DFT results

trigonal Co$_{3}$GaMn$_{2}$ (P$\bar{3}$m1) by DFT-PBEsol => density of electronic states g(E) within roughly 0.4 eV on either side of the Fermi level 0.710 states/eV per atom, near-E$_{F}$ spin polarization 71.29 %, maximum local spin moment 2.634 μB
orthorhombic MoNb$_{2}$S$_{8}$Ta (Pmm2), neutral Nb interstitial, periodic cell with 24 atoms by r2SCAN+D3(BJ) => density of electronic states g(E) within roughly 0.4 eV on either side of the Fermi level 0.213 states/eV per atom
FeSi (Pm-3m), Sn substituting for Fe, 1 in 16 by DFT-r2SCAN => density of electronic states g(E) within roughly 0.4 eV on either side of the Fermi level 0.399 states/eV per atom, near-E$_{F}$ spin polarization 36.31 %, net spin magnetic moment per cell 1.931 μB, maximum local spin moment 0.860 μB
full-Heusler Co$_{2}$FeSi, W incorporated on the Fe sublattice, site fraction 1/8 by MVS => density of electronic states g(E) within roughly 0.4 eV on either side of the Fermi level 0.303 states/eV per atom, net spin magnetic moment per cell 45.68 μB, maximum local spin moment 3.122 μB
tetragonal CoNi$_{2}$PtSi$_{2}$ (P4mm) by DFT-HSE06 => density of electronic states g(E) within roughly 0.4 eV on either side of the Fermi level 0.384 states/eV per atom
tetragonal CCeMo$_{2}$Si$_{2}$ (P4/mmm), Ga incorporated on the Si sublattice, site fraction 1/8 by optB86b-vdW => density of electronic states g(E) within roughly 0.4 eV on either side of the Fermi level 1.447 states/eV per atom
cubic InMg$_{3}$O (Pm$\bar{3}$m) by HSE12s => density of electronic states g(E) within roughly 0.4 eV on either side of the Fermi level 0.242 states/eV per atom
tetragonal MoRuV$_{6}$ (P4/mmm), Ti incorporated on the vanadium sublattice (site 1 of 3), site fraction 1/24 by DFT-PBEsol => density of electronic states g(E) within roughly 0.4 eV on either side of the Fermi level 1.070 states/eV per atom
BaSr5Mg4 (P4/mmm), neutral Sr interstitial, 40-atom cell by r2SCAN+SOC => density of electronic states g(E) within roughly 0.4 eV on either side of the Fermi level 0.966 states/eV per atom
tetragonal Sn$_{9}$SrY$_{2}$ (P4/mmm), Hf incorporated on the Y sublattice, site fraction 1/4 by DFT-HSE06 => density of electronic states g(E) within roughly 0.4 eV on either side of the Fermi level 0.433 states/eV per atom
cubic niobium monoxide (Pm$\bar{3}$m), Pb incorporated on the Nb sublattice, site fraction 1/12 by r2SCAN+SOC => density of electronic states g(E) within roughly 0.4 eV on either side of the Fermi level 0.351 states/eV per atom
monoclinic Al$_{5}$Cu$_{7}$Ti (C2), Zn incorporated on the Al sublattice (next to 6 Cu), site fraction 1/10 by DFT-HSE06 => density of electronic states g(E) within roughly 0.4 eV on either side of the Fermi level 0.282 states/eV per atom
tetragonal ClGa$_{4}$La$_{3}$ (I4/mcm), Al incorporated on the Ga sublattice, site fraction 1/16 by TM => density of electronic states g(E) within roughly 0.4 eV on either side of the Fermi level 0.398 states/eV per atom
tetragonal AgHfZn (P4/nmm), neutral Hf interstitial, periodic cell with 24 atoms by optB88-vdW => density of electronic states g(E) within roughly 0.4 eV on either side of the Fermi level 0.525 states/eV per atom
monoclinic Mn$_{6}$Mo$_{2}$Si$_{3}$W (C2/m) by DFT-HSE06 => density of electronic states g(E) within roughly 0.4 eV on either side of the Fermi level 0.150 states/eV per atom, Voigt–Reuss–Hill shear modulus 175.7 GPa, Young's modulus E in the Hill approximation 438.5 GPa, maximum phonon frequency at Γ (simulation cell) 365.1 cm⁻¹, enthalpy of mixing ΔH$_{mix}$ from the P4/mmm end members WMn$_{2}$Si and MoMn$_{2}$Si 0.628 meV/atom, Hill-averaged Poisson ratio 0.248
orthorhombic N$_{4}$TaW$_{3}$ (Pmm2), neutral vacancy on the Ta sublattice, periodic cell with 32 atoms by DFT-PBEsol => density of electronic states g(E) within roughly 0.4 eV on either side of the Fermi level 0.392 states/eV per atom
monoclinic HgSe$_{6}$Sn$_{5}$ (C2/m) by DFT-PBEsol => density of electronic states g(E) within roughly 0.4 eV on either side of the Fermi level 0.309 states/eV per atom
tetragonal AlRu$_{2}$Ti (P4/mmm), neutral vacancy on the Ru sublattice, periodic cell with 32 atoms by r2SCAN+rVV10 => density of electronic states g(E) within roughly 0.4 eV on either side of the Fermi level 0.578 states/eV per atom
CaMg6La (P-6m2), Ag substituting for Mg (site 1 of 2), 1 in 36 by DFT-PBEsol => density of electronic states g(E) within roughly 0.4 eV on either side of the Fermi level 0.739 states/eV per atom
TiSn3S8 (C2/m), Bi substituting for Sn (site 1 of 2), 1 in 6 by rVV10 (remark: doubtful: it relaxed to a cell whose proportions differ from the given one's by over 8%) => density of electronic states g(E) within roughly 0.4 eV on either side of the Fermi level 0.270 states/eV per atom
tetragonal NbSbSi (P4/nmm) by DFT-HSE06 => density of electronic states g(E) within roughly 0.4 eV on either side of the Fermi level 0.150 states/eV per atom
monoclinic ordered TiTaGe$_{1.5}$Si$_{2.5}$ (C2) by DFT-HSE06 => density of electronic states g(E) within roughly 0.4 eV on either side of the Fermi level 0.248 states/eV per atom
cubic triiron aluminide (Fm$\bar{3}$m) by mBEEF => density of electronic states g(E) within roughly 0.4 eV on either side of the Fermi level 0.823 states/eV per atom, near-E$_{F}$ spin polarization -55.84 %, maximum local spin moment 2.524 μB [measured: ordered moment = 2.2 μB (for Fe, Fe_I site with eight Fe neighbours, ordered compound)]
CaAuAl (P31m) by vdW-DF3-opt1 => density of electronic states g(E) within roughly 0.4 eV on either side of the Fermi level 0.543 states/eV per atom
trigonal ordered Hf$_{0.75}$Ti$_{0.25}$SeTe (P3m1), Sc incorporated on the Hf sublattice (next to 3 Se and 3 Te), site fraction 1/9 by rev-vdW-DF2 => density of electronic states g(E) within roughly 0.4 eV on either side of the Fermi level 0.314 states/eV per atom
rhombohedral InSb$_{3}$SeTe$_{5}$ (R3m), neutral Se-on-Sb antisite defect (site 3 of 3), periodic cell with 40 atoms by rVV10 (remark: doubtful) => density of electronic states g(E) within roughly 0.4 eV on either side of the Fermi level 0.286 states/eV per atom
rock-salt InAs (Fm-3m), Si substituting for In, 1 in 16 by DFT-HSE06 (remark: doubtful) => density of electronic states g(E) within roughly 0.4 eV on either side of the Fermi level 0.445 states/eV per atom
β-tungsten, substitutional Fe (12-fold site), site fraction 1/32 by DFT-r2SCAN => density of electronic states g(E) within roughly 0.4 eV on either side of the Fermi level 0.405 states/eV per atom, near-E$_{F}$ spin polarization 6.54 %, net spin magnetic moment per cell 2.138 μB, maximum local spin moment 2.516 μB
rhombohedral BiFe$_{2}$O$_{6}$Sn (R3), Ru incorporated on the Fe sublattice (3-fold site), site fraction 1/8 by BEEF-vdW (remark: not the ground state) => density of electronic states g(E) within roughly 0.4 eV on either side of the Fermi level 0.458 states/eV per atom, near-E$_{F}$ spin polarization -85.02 %, net spin magnetic moment per cell 32 μB, maximum local spin moment 3.852 μB
Cr2Ti3NbN6 (P3m1), neutral O interstitial, 48-atom cell by OFR2 => density of electronic states g(E) within roughly 0.4 eV on either side of the Fermi level 0.380 states/eV per atom, near-E$_{F}$ spin polarization 0.05 %, net spin magnetic moment per cell 19.89 μB, maximum local spin moment 2.566 μB
rock salt indium monoselenide (Fm$\bar{3}$m), Na incorporated on the In sublattice, site fraction 1/16 by r2SCAN+SOC => density of electronic states g(E) within roughly 0.4 eV on either side of the Fermi level 0.395 states/eV per atom
rhombohedral CuGaLaNi (R3m), Au incorporated on the Ni sublattice, site fraction 1/8 by DFT-PBEsol => density of electronic states g(E) within roughly 0.4 eV on either side of the Fermi level 0.703 states/eV per atom